DFT results

Zn4Si4Bi6SbP [P1, No. 1] was studied in r2SCAN, where its energy relative to the composition-weighted average of Zn2Si2Bi3Sb and Zn2Si2Bi3P in their C2 forms equals 7.570 meV atom⁻¹.